Simulation summary

Formula	Symmetry	Case	Method	Remark	Substitution energy [eV]
Cd₃HgS₃Se	Cm	In on the Hg site (In_Hg), 1 in every 4 substituted	MACE-MPA-0 (machine-learned potential)	-	-0.7
ZrAu₂	I4/mmm	Pd on the Au site (Pd_Au), 1 in every 18 substituted	DFT (PBEsol)	-	-0.6
Sr2GeO4	P21/c	Ga substituting for Ge, 1 in 4	TM	doubtful: it includes the strain energy of another functional's geometry	2.1
HfNiCuIn	P-3m1	Nb substituting for Hf, 1 in 8	DFT (PBEsol)	-	1.0
Sc₄As₃Se	Cmmm	I on the Se site (I_Se), 1 in every 4 substituted	r2SCAN+D3(BJ)-ATM	-	2.2
LaZn₃In	C2/m	Cd on the Zn site (Cd_Zn) (4-fold site), 1 in every 18 substituted	PET-OMAD-S (machine-learned potential)	-	0.0
BaTl2S2	R-3m	Cd substituting for Tl, 1 in 14	BEEF-vdW	doubtful: it includes the strain energy of another functional's geometry	0.9
HfRh₄Ga₃	P4/mmm	Zn on the Ga site (Zn_Ga) (site 2 of 3), 1 in every 12 substituted	PET-OMat-S (machine-learned potential)	-	0.2